crystal & symmetry & case & functional & result \\
\hline
VAlO$_{3}$ & No. 161 & transition: Curie & HSE06 fit to orders, Monte Carlo & Curie temperature by the fit to orders in HSE06 44 K \\
CdAl$_{2}$O$_{7}$B$_{2}$ & No. 155 & (10$\bar{1}$4) surface plane & r2SCAN & surface energy 0.75 J/m² \\
CuFe2V3O12 & P-1 & - & r2SCAN+U & energy of formation -1.90 eV per atom \\
tetragonal Mn2RhSn & I-4m2 & - & r2SCAN & volume 15.7 Å³ per atom \\